Calculated properties

r²SCAN predicts that ZnTe (F-43m) with 6.25% of the Te atoms replaced by P (1.1×10²¹ cm⁻³) (non-SOC calculation, ordered array of charge-neutral dopants, undoped r2SCAN+rVV10 cell parameters) (remark: not checked against measurements) has a dopant scattering potential for holes (rms matrix element times cell volume, between states 0.73 Å⁻¹ apart and 0.23 eV from the band edge) of 32 eV Å³. LAK on r2SCAN+rVV10 geometries predicts that 2H-MoTe2 (space group P63/mmc) with Nb replacing 2% of the Mo atoms (2.6×10²⁰ cm⁻³) (periodically doped bulk layered solid, neutral dopants, cell held at the pristine r2SCAN+rVV10 size and shape, no spin-orbit interaction) (remark: not checked against measurements) has a dopant scattering potential for holes (rms matrix element times cell volume, between states 1.08 Å⁻¹ apart and 0.10 eV from the band edge) of 23 eV Å³.